DFT results

Crystal & Space group & Case & Method & Remark & Result \\
\hline
MgCd$_5$S$_6$ (magnesium cadmium sulfide) & #8 & (010) biaxial strain, ε = -2.4% & PBEsol & - & lowest zone-center optical phonon frequency (negative if imaginary) 39.36 1/cm \\
Cu$_2$GeS$_2$Te & #44 & +2% strain along the [010] axis, no transverse cell relaxation & HSE06 & - & calculated E$_g$ (direct) 1.215 eV; total energy per atom referenced to zero strain 3.101 meV/atom; σ (uniaxial, tension positive) 2.297 GPa \\
NaZn$_2$GaO$_4$ (sodium zinc gallium oxide) & #121 & (110) biaxial strain, ε = -1% & r2SCAN & - & lowest zone-center optical phonon frequency (negative if imaginary) 143.2 1/cm; mean electronic dielectric constant ε$_∞$ 3.594; zero-frequency electronic refractive index (directional average) 1.896 \\
KNa2MgH5 & Immm & - & optB88-vdW & - & calculated E$_g$ (direct) 3.586 eV \\
cesium nitrate & #59 & (100) biaxial strain, ε = +1% & r2SCAN & without LO-TO splitting & ω$_{max}$(Γ) 1409 1/cm \\
Rb$_2$PdO$_2$ (rubidium palladium oxide) & #71 & - & r2SCAN+D3(BJ) & - & mean electronic dielectric constant ε$_∞$ 4.250; zero-frequency electronic refractive index (directional average) 2.062 \\
NbWGe2Si2 & P4mm & - & r2SCAN & - & phonon-limited basal-plane resistivity at 300 K 13.67 micro-ohm cm; phonon-limited electrical resistivity ρ$_c$ at 300 K 51.59 micro-ohm cm; electron-phonon interaction constant lambda 0.202; electron mean free path at 300 K 13.02 nm \\
MgZn2In2Se6 & P1 & +2% biaxial strain in the (100) plane & HSE06 & - & a 7.099 Å; b 7.266 Å; unit-cell edge length c 7.988 Å; volumetric mass density 4.719 g/cc; average nearest-neighbor distance 2.512 Å; shortest Zn nearest-neighbour distance 2.400 Å \\
Sc$_2$Si$_3$ (scandium silicide) & #44 & at the lattice parameters of Y$_2$Si$_3$ & HSE06 & - & calculated band gap 0.00 eV \\
Sr-Cd compound SrCd$_5$ & #191 & - & PET-OMAD-S (machine-learned potential) & - & bulk modulus B$_0$ 39 GPa \\
BiSbTe & #12 & P = 1 GPa & rVV10 & - & calculated band gap 0.00 eV \\
Pb$_2$CdS$_3$ (lead cadmium sulfide) & #71 & (001) biaxial strain, ε = +4.5% & r2SCAN & - & volume 25.9 Å3/atom \\
LiCd2GaS4 & I-42m & +3% biaxial strain in the (001) plane & HSE03 & - & calculated E$_g$ (direct) 2.783 eV; total energy per atom referenced to zero strain 5.856 meV/atom; average in-plane stress (tensile positive) 1.338 GPa \\
K$_2$CdSnCl$_6$ (potassium cadmium tin chloride) & #148 & - & r2SCAN & - & direction-averaged hole mass m$_h$ (harmonic mean) 0.933 m0; highest zone-center phonon frequency of the computed cell 258.4 1/cm \\
Ti4C2SbP & P-6m2 & - & PBEsol & - & elastic stiffness c33 312.7 GPa; elastic stiffness c44 131.2 GPa; Poisson's ratio (Voigt–Reuss–Hill average) 0.258; polycrystalline P-wave velocity 7.266 km s⁻¹; shear sound speed (polycrystalline) 4.153 km s⁻¹; Θ$_D$ (elastic) 578.9 K \\
ordered ZrPtGe$_{0.5}$Si$_{0.5}$ & #160 & - & B3PW91 & - & calculated E$_g$ (direct) 2.571 eV \\